Simulation summary

With r2SCAN+rVV10, we obtain for the (10$\bar{1}$2) Cr$_2$Mn surface [P$\bar{3}$m1, #164] a WF of 3.99 eV.

Calculations on the (015) surface of HfMn2B4 [Immm] with r²SCAN yield a WF of 4.26 eV.

Calculations on the (331) surface of cubic Laves phase YCo2 [Fd-3m] with r²SCAN yield a WF of 3.17 eV.

With r²SCAN, we obtain for the (103) surface of Hf2TaC2N [Immm] a WF of 2.97 eV.

With r²SCAN, we obtain for the (102) surface of MnFe2 [I4/mmm] a WF of 4.23 eV.

With r²SCAN, we obtain for the (0001) CaScO$_2$ surface [R$\bar{3}$m, #166] a WF of 3.54 eV.

With r²SCAN, we obtain for the (001) surface of LaCo [I41/amd] a WF of 2.46 eV.

With r²SCAN, we obtain for the (0001) KSiB$_3$ surface [R$\bar{3}$m, #166] a WF of 2.23 eV.

With r²SCAN, we obtain for the (210) LiMn$_2$Ga surface [Fm$\bar{3}$m, #225] a WF of 3.71 eV.

With r²SCAN, we obtain for the (001) surface of LuCo [I41/amd] a WF of 2.69 eV.

With r²SCAN, we obtain for the (10$\bar{1}$0) 4H-germanium surface [P6$_3$/mmc, #194] a WF of 4.70 eV. In experiments on Ge (diamond, Fd-3m), the work function is 4.8 eV.

Calculations on the (11$\bar{1}$) Y$_6$FeNi surface [P2$_1$/m, #11] with r²SCAN yield a WF of 3.00 eV.